{"compound": "Si(100)-(2×1), with one OH and one H on each dimer, and every OH on the same side of the row", "system": "band of the rock of CH3 bonded to Si (mixed with the antisymmetric Si-C stretch of CH3 bonded to Si; the 2nd highest in wavenumber of 3 such; 2 modes per cell) at the reacting site after the step O-H* + SiMe3(NMe2) → O-SiMe3* + HNMe2, 1.2 nm² cell", "method": "DFT (PBEsol)", "remark": "not checked against measurements; the product may have lower forms", "surface-normal component of the infrared intensity per cell [km/mol]": 0.7}
{"compound": "hydroxylated (-111) surface of monoclinic HfO2 with 2.3 terminal OH/nm² and 2.3 bridging OH/nm²", "system": "band of the bend of OH bonded to two Hf (the lower in wavenumber of 2 such; one mode per cell) at the reacting site before the step O-H* + Ru(EtCp)(dmpd) → O-Ru(EtCp)* + Hdmpd (dmpd = 2,4-dimethylpentadienyl), cell area 1.3 nm²", "method": "r2SCAN+rVV10", "remark": "not checked against measurements", "surface-normal component of the infrared intensity per cell [km/mol]": 34}
{"compound": "SiO2(101) (α-cristobalite, 4.9 single silanols/nm²)", "system": "band of the O-H stretch of weakly hydrogen-bonded OH bonded to Si (the higher in wavenumber of 2 such; one mode per cell) at the reacting site before the step Hf-O-H* + AlMe3 → Hf-O-AlMe2* + CH4 (earlier: HfCl4 binds at O-H and loses Cl as HCl, then H2O replaces the grafted group's Cl with OH, releasing HCl (three times)), cell area 1.6 nm²", "method": "r2SCAN+rVV10", "remark": "not checked against measurements", "surface-normal component of the infrared intensity per cell [km/mol]": 3.5}
{"compound": "hydroxylated α-Al2O3(0001), with 15.3 bridging OH per nm²", "system": "band of the antisymmetric Ru-C stretch of C bonded to O and Ru (mixed with the skeletal bend at Ru bonded to six C and O; one mode per cell) at the reacting site after the step Ru(chd)(CO)3 → Ru(chd)(CO)2* + CO (chd = 1,3-cyclohexadiene), 1.4 nm² cell", "method": "rev-vdW-DF2", "remark": "not checked against measurements; the product may have lower forms", "surface-normal component of the infrared intensity per cell [km/mol]": 0.3}
{"compound": "OH-terminated amorphous InGaZnO4 (6.9 OH nm⁻²)", "system": "band of the Si-N stretch of NH bonded to C and Si (mixed with the rock of SiH2 bonded to N and O; one mode per cell) at the reacting site before the step O-H* + O-SiH2(NHtBu)* → (O)2SiH2* + tBuNH2 (earlier: SiH2(NHtBu)2 binds at O-H and loses NHtBu as tBuNH2), cell area 1.2 nm²", "method": "DFT (PBEsol)", "remark": "not checked against measurements; one small patch, and a learned potential made the glass", "surface-normal component of the infrared intensity per cell [km/mol]": 1.5}
{"compound": "clean Ru(0001) surface", "system": "band of the antisymmetric N-C stretch of CH3 bonded to N (the highest in wavenumber of 3 such; one mode per cell) at the reacting site after the step Ti(NMe2)4 → Ti(NMe2)3* + NMe2*, cell area 1.0 nm²", "method": "rev-vdW-DF2", "remark": "not checked against measurements; the product may have lower forms", "surface-normal component of the infrared intensity per cell [km/mol]": 1.8}
{"compound": "β-Si3N4(0001) with 6.0 NH2 and 6.0 NH per nm²", "system": "band of the symmetric N-C stretch of CH3 bonded to N (2 modes per cell) at the reacting site before the step N-Hf(NH2)(NMe2)2* + NH3 → N-Hf(NH2)2(NMe2)* + HNMe2 (earlier: Hf(NMe2)4 binds at N-H and loses NMe2 as HNMe2, then NH3 replaces the grafted group's NMe2 with NH2, releasing HNMe2), 1.5 nm² cell", "method": "r2SCAN+rVV10", "remark": "not checked against measurements", "surface-normal component of the infrared intensity per cell [km/mol]": 6.0}
{"compound": "Si0.5Ge0.5(100) surface with OH on the dimer Si and H on the dimer Ge, in a zigzag pattern along each row", "system": "band of the antisymmetric Si-O stretch of O bonded to two Si (one mode per cell) at the reacting site after the step O-H* + SiMe3(NMe2) → O-SiMe3* + HNMe2, cell area 1.2 nm²", "method": "DFT (PBEsol)", "remark": "not checked against measurements; one random arrangement of the alloy; the product may have lower forms; rough, from few k-points", "in-plane infrared intensity I_x + I_y per cell [km/mol]": 410}
{"compound": "NH2/H-terminated AlN(10-10) (one NH2 on each surface Al, one H on each surface N)", "system": "band of the antisymmetric N-H stretch of weakly hydrogen-bonded NH2 bonded to Hf (one mode per cell) at the reacting site before the step N-H* + N-Hf(NH2)3* → (N)2Hf(NH2)2* + NH3 (earlier: HfCl4 binds at N-H and loses Cl as HCl, then NH3 replaces the grafted group's Cl with NH2, releasing HCl (three times)), cell area 0.9 nm²", "method": "DFT (PBEsol)", "remark": "not checked against measurements; another conformer than in r2SCAN+rVV10", "surface-normal component of the infrared intensity per cell [km/mol]": 4.9}
{"compound": "clean W(110) surface", "system": "band of the bend of CH bonded to two C and two W (mixed with the bend of CH bonded to two C and three W; the 4th highest in wavenumber of 5 such; one mode per cell) at the reacting site after the step RuCp2 → Ru(C5H5)* + C5H5*, cell area 1.1 nm²", "method": "DFT (PBEsol)", "remark": "not checked against measurements; the product may have lower forms", "surface-normal component of the infrared intensity per cell [km/mol]": 2.6}
{"compound": "Ge(100)-(2×1) with 0.5 ML OH and 0.5 ML H (one of each on every dimer, OH all on one side of the row)", "system": "band of the C-C stretch of CH3 bonded to C (mixed with the N-C stretch of CH3 bonded to N; the highest in wavenumber of 3 such; one mode per cell) at the reacting site after the step O-H* + Hf(NEtMe)4 → O-Hf(NEtMe)3* + HNEtMe, cell area 1.3 nm²", "method": "rev-vdW-DF2", "remark": "not checked against measurements; the product may have lower forms", "surface-normal component of the infrared intensity per cell [km/mol]": 2.0}
{"compound": "(-111)-oriented monoclinic ZrO2 with a bare surface", "system": "band of the antisymmetric C-H stretch of CH3 bonded to N (the higher in wavenumber of 2 such; one mode per cell) at the reacting site after the step SiMe3(NMe2) → SiMe3* + NMe2*, cell area 1.3 nm²", "method": "r2SCAN+rVV10", "remark": "not checked against measurements; the product may have lower forms", "surface-normal component of the infrared intensity per cell [km/mol]": 3.7}
{"compound": "clean Al(111) surface", "system": "band of the antisymmetric Ru-C stretch of C bonded to O and Ru (mixed with the skeletal bend at C bonded to three C and Ru; 2 modes per cell) at the reacting site after the step Ru(dmbd)(CO)3 → Ru(dmbd)(CO)2* + CO* (dmbd = 2,3-dimethylbutadiene), cell area 1.1 nm²", "method": "rev-vdW-DF2", "remark": "not checked against measurements; the product may have lower forms", "surface-normal component of the infrared intensity per cell [km/mol]": 5.7}